First-principles data

CoNi₃Y₄ in Pmm2 was studied in DFT (r2SCAN), where its ρλ product along the least favorable axis equals 54.5 ×10⁻¹⁶ Ω m².

Within r²SCAN+rVV10, GaInLi₂Te₄ in I4̄ is found to have a heat of formation of -0.73 eV per atom.

CuNb₂Ni₃ in P6₃/mmc was studied in DFT (r2SCAN), where its Nb 4d partial density of states at the Fermi level per eV per Nb atom equals 1.02, its Ni 3d partial density of states at the Fermi level per eV per Ni atom equals 0.57 and its Cu 3d partial density of states at the Fermi level per eV per Cu atom equals 0.15.

Ni₇Pd in Fm3̄m was studied in DFT (r2SCAN), where its first-neighbor distance r(Ni–Ni) equals 2.51 Å and its first-neighbor distance r(Ni–Pd) equals 2.51 Å.

CaInNi in Pnma was studied in DFT (r2SCAN), where its Ca 3d partial density of states at the Fermi level per eV per Ca atom equals 0.34, its Ni 3d partial density of states at the Fermi level per eV per Ni atom equals 0.50, its In 5s partial density of states at the Fermi level per eV per In atom equals 0.037 and its In 5p partial density of states at the Fermi level per eV per In atom equals 0.60.

Within DFT (r2SCAN), Ni₄Sc₂Si₄Ti in Immm is found to have a first-neighbor distance r(Ni–Si) of 2.30 Å, a first-neighbor distance r(Ti–Si) of 2.67 Å and a first-neighbor distance r(Sc–Ni) of 2.76 Å.

Ba₃In₂O₉Te in P3̄m1 was studied in DFT (r2SCAN), where its B/G ratio equals 1.78, its longitudinal wave speed cL equals 5.77 km/s, its sound velocity vT (shear mode) equals 3.27 km/s, its mean sound velocity vm equals 3.64 km/s, its TD equals 444 K and its amorphous limit of the lattice thermal conductivity equals 1.2 W/(m K).

Ag₂CeO₆Te in R3̄ was studied in DFT (r2SCAN), where its effective hole mass parallel to the ab plane equals 3.1 mₑ and its effective mass of holes in the c direction equals 4.7 mₑ.